Calculated properties

Compound & Space group & System & Method & Relative temperature coefficient of the electron-phonon resistivity, d(ln ρ)/dT, at 300 K [% per K] \\
\hline
orthorhombic TaMoCN & Pmm2 & spin-orbit: if heavy & Ziman's formula (on r2SCAN's electron-phonon coupling, with PBEsol's spin-orbit correction) & 0.501 \\
rhombohedral Hf$_2$ZrB$_4$C & R-3m & spin-orbit: if heavy & Ziman's formula (on r2SCAN's electron-phonon coupling, with PBEsol's spin-orbit correction) & 0.510 \\
Hf3VB8 & P6/mmm & spin-orbit: if heavy & Ziman's formula (on r2SCAN's electron-phonon coupling, with PBEsol's spin-orbit correction) & 0.466 \\
Hf6Al7 & R-3m & - & Ziman's formula (on r2SCAN's electron-phonon coupling, with PBEsol's spin-orbit correction) & 0.365 \\
Sr7Bi3O2 & I4/mmm & - & Ziman's formula (on r2SCAN's electron-phonon coupling, with PBEsol's spin-orbit correction) & 0.348 \\
Sc2TaReC4 & P63/mmc & spin-orbit: if heavy & Ziman's formula (on r2SCAN's electron-phonon coupling, with PBEsol's spin-orbit correction) & 0.453 \\
HfBeB & P-6m2 & spin-orbit: if heavy & Ziman's formula (on r2SCAN's electron-phonon coupling, with PBEsol's spin-orbit correction) & 0.462 \\